Simulation summary

We ran r2SCAN+rVV10 on Ca2HfZrSbP3 (Pm, No. 6) (at 1 GPa) and found that its DOS within ~0.2 eV of EF is 0.143 states/eV per atom.
When PdSn2 (Fm-3m, No. 225) is calculated with WC, the DOS within ~0.2 eV of EF is 0.400 states/eV per atom and the avg. Fermi velocity vF is 9.503 10⁵ m/s.